First-principles data

Calculations on the formation of NO* and N* from N2O* on the Ru(0001) slab with EtCp preadsorbed at a surface density of 1.9 nm⁻² (slab area 1.59 × 10⁻¹⁴ cm² per cell) with rev-vdW-DF2 yield a N-N distance in the transition state (breaking bond) of 1.70 Å, a magnitude of the transition state's imaginary frequency (rigid slab) of 321 cm-1, a net Bader charge on the adsorbate in the transition state of -1.35 e and a zero-point correction to the forward barrier of -0.02 eV.